Computed values

Be3SrO4 (space group No. 190) (plane: (0 0 1), along: 1 0 0) was studied in r2SCAN meta-GGA, where its ideal strength τ_max for (001)[100] shear equals 15.9 GPa and its critical shear strain γc at peak stress equals 38 %.
Within r2SCAN meta-GGA, Al2NdLaO6 (space group No. 121) (plane: (0 0 1), along: 1 0 0) is found to have an ideal strength τ_max for (001)[100] shear of 35.6 GPa and a critical shear strain γc at peak stress of 30 %.